Formula & Space group & Case & Theory & Remark & ΔE relative to the P1 ordered structure (50% unlike pairs) [meV atom⁻¹] \\
\hline
Ni$_2$BrCl$_3$ & P$\bar{1}$, #2 & P$\bar{1}$ site ordering, fraction of unlike pairs = 50% & r²SCAN & doubtful: it includes the strain energy of another functional's geometry & -1.609 \\